With r2SCAN+rVV10, we obtain for BeTlCl₃ [C2/m] an energy above the convex hull of 0.0 meV atom⁻¹, a cohesion energy of 3.58 eV per atom, a density of 4.42 g/cm3 and a SOC-corrected formation energy of -1.511 eV per atom. Calculations on Zn₆Co₆Sc [Immm] with r2SCAN yield a relative change in magnetic moment per unit volumetric strain, (dM/M)/(dV/V) of 0.65 and a bulk modulus B of 133 GPa. Calculations on AlMgLa₃S₇ [P6₃] with r2SCAN shifted to the HSE06 gap yield an ordinary-ray index of refraction at a wavelength of 589 nm of 2.54 and a refractive index along the c axis at 589 nm of 2.50. Calculations on Pd4Au3Ga2 [C2/m] with r2SCAN yield a Fermi-level density of states of 0.28 per eV per atom.